Simulation summary

Compound & Space group & Functional & Result & observed \\
\hline
La$_8$Ni$_4$Al$_4$I$_3$ & #187 & DFT-r2SCAN & formation energy -0.71 eV/atom & - \\
NiRh2O4 & Fd-3m & DFT-PBE & volume 11.2 Å³/atom & - \\
ScNiAs & #186 & DFT-r2SCAN & volume 15.9 Å³/atom & - \\
CsCuO & Cmcm & an optimally tuned hybrid (PBE-based) & tuned share of exact exchange at short range 27.8 %; spread of the Wannier function that it's tuned on 2.00 Å² & - \\
zircon-type USiO$_4$ & - & DFT-HSE06 & calculated band gap 3.12 eV & - \\
Cs$_4$NiPtSb$_4$ & #12 & DFT-HSE06 & calculated least direct gap 1.46 eV & - \\
W$_2$CoNiSi$_2$ & #40 & DFT-r2SCAN & magnetic moment 0.14 μB/atom & - \\
KMo$_3$S$_3$ & #176 & r²SCAN+rVV10 & energy above competing phases -80 meV/atom & - \\
Fe(OH)$_3$·H$_2$O & #9 & r²SCAN+U+rVV10 & magnetic moment 0.00 μB/atom & - \\
GeReF$_8$ & #127 & r²SCAN+rVV10 & volume 11.8 Å³/atom & - \\
SrNi$_4$Si$_2$ & #140 & DFT-r2SCAN & formation energy -0.42 eV/atom & - \\
Co(OH)$_2$F & #19 & r²SCAN+U+rVV10 & formation energy -1.35 eV/atom & - \\
anticotunnite Cs$_2$S & - & DFT-PBE & formation energy -1.00 eV/atom & formation enthalpy -339 kJ/mol (298 K) \\
Li9Ge2 & C2/m & DFT-PBEsol & density 2.04 g/cm³; states at Fermi level 0.29 per eV per atom & - \\
Tl2PrAg3Te4 & Pnma & r²SCAN+rVV10 & density 7.84 g/cm³; energy above competing phases 10 meV/atom & - \\
ordered Ba$_{0.5}$Sr$_{0.5}$B$_2$C$_2$ & #97 & DFT-HSE06 & calculated band gap 0.64 eV & - \\